Calculated properties

HSE06 at r2SCAN's lattice gives a H_i center in tetragonal SrTiO3 (in the +1 charge state, C1 site symmetry (approximately C2v)) (remark: the perfect host has unstable modes in r2SCAN) a d(H–O) at the defect of 0.964 Å and a H...O separation between the hydrogen of the defect and the closest acceptor it points towards of 2.06 Å.